Simulation summary

| crystal | space group | method | hole eff. mass (ab plane) [m0] | hole effective mass along the c axis [m0] |
|---|---|---|---|---|
| O21 Si6 Sr7 Zr1 | R-3, No. 148 | DFT (r2SCAN) | 5.5 | 4.7 |